Simulation summary

formula, symmetry, functional, volume per atom [A^3/atom]
CoFeSi, #62, HSE06, 11
ordered Mg₀.₂Cd₀.₈O, #87, optPBE-vdW, 13
Co₇Fe, #187, PET-OMat-S (machine-learned potential), 11
AlYLaMg, #216, MACE-MPA-0 (machine-learned potential), 27
Ti₂Ba₃O₇, #139, HSE06, 14
ordered Ta₀.₅Nb₁.₅SnO₆, #1, r2SCAN+D3(BJ), 13
Al₂InP₂Sb, #119, mBEEF, 25
Al₂CuAuTe₄, #5, r²SCAN, 29
ordered Bi₃Te₃.₅S₀.₅, #8, r2SCAN+D3(BJ), 34
CdCs₂GeTe₄, #121, r²SCAN, 39
Au₂CaSiGe, #42, GGA-PBEsol, 19
PtSr₃, #182, SevenNet-l3i5 (machine-learned potential), 43